At the r²SCAN with HSE06 band edges level, a phosphorus-site vacancy (V_P) in α-iron tetraphosphide (4e site (0.35, 0.11, 0.15)) (remark: further charges may be stable) shows an emission width at 300 K (hole capture at charge -1) of 0.19 eV.

According to r²SCAN+rVV10 with HSE06 band edges, the cadmium self-interstitial (Cdᵢ) in Rb₂CdCl₄ (rubidium tetrachlorocadmate) in No. 139 (remark: further charges may be stable) has an emission width at 300 K (hole capture at charge 0) of 0.65 eV.